First-principles data

Crystal & Case & Functional & Remark & Energy relative to the polar Pca21 phase [meV per formula unit] \\
\hline
calcium and tantalum co-doped HfO$_{2}$, monoclinic P21/c polymorph, 6.25% and 12.5% of cation sites respectively & σ = 0, single SQS configuration, Hf$_{26}$Ta$_{4}$Ca$_{2}$O$_{64}$ & r2SCAN+rVV10 & not checked against measurements & -58.1 \\
centrosymmetric orthorhombic Pbcn HfO$_{2}$ with La on 6.25% of the cation sites, O vacancies compensating the dopants on 1.56% of the O sites and uncompensated O vacancies on 3.12% of the O sites & σ = 0, single SQS configuration, Hf$_{30}$La$_{2}$O$_{61}$ & HSE06 on r2SCAN+rVV10 geometries & not checked against measurements; an electronic state is unsure & 20.0 \\
strontium-doped tetragonal ZrO$_{2}$ (P42/nmc), 3.12% of cation sites, with O vacancies on 1.56% (compensating) plus 3.12% (uncompensated) of O sites & σ = 0, single SQS configuration, Zr$_{31}$SrO$_{61}$ & r2SCAN+rVV10 & this method missed its lab check & 10.7 \\
antipolar orthorhombic Pbca Hf$_{0.75}$Zr$_{0.25}$O$_{2}$ with a calcium cation fraction of 6.25% and a compensating oxygen-vacancy concentration of 3.12% of O sites & σ = 0, single SQS configuration, Hf$_{23}$Zr$_{7}$Ca$_{2}$O$_{62}$ & PBEsol & not checked against measurements & -18.9 \\
germanium and cerium co-doped Hf$_{0.5}$Zr$_{0.5}$O$_{2}$, antipolar orthorhombic phase (Pbca), at 6.25% and 6.25% of cation sites, respectively & σ = 0, single SQS configuration, Hf$_{14}$Zr$_{14}$Ge$_{2}$Ce$_{2}$O$_{64}$ & PBEsol & not checked against measurements & 8.7 \\
Hf$_{0.25}$Zr$_{0.75}$O$_{2}$:Y (12.5 cat%) in the monoclinic P21/c phase with compensating V_O on 3.12% of sites & σ = 0, single SQS configuration, Zr$_{21}$Hf$_{7}$Y$_{4}$O$_{62}$ & r2SCAN+rVV10 & not checked against measurements; a more distorted form of the stress-free polar phase is lower & -32.4 \\
Hf$_{0.5}$Zr$_{0.5}$O$_{2}$ in the monoclinic P21/c phase with cation-site fractions of 3.12% La and 3.12% Gd and a compensating O-site vacancy fraction of 1.56% & σ = 0, single SQS configuration, Hf$_{15}$Zr$_{15}$LaGdO$_{63}$ & r2SCAN+rVV10 & not checked against measurements & -18.9 \\
Al-doped tetragonal ZrO$_{2}$ (P42/nmc, 12.5% cation substitution, 3.12% of O sites vacant for charge compensation) with dopants sequentially filling adjacent cation planes perpendicular to the b axis of the polar phase & Zr$_{28}$Al$_{4}$O$_{62}$ supercell, cell shape and volume relaxed to zero stress & r2SCAN+rVV10 & this method missed its lab check; the polar phase is strongly distorted & -31.6 \\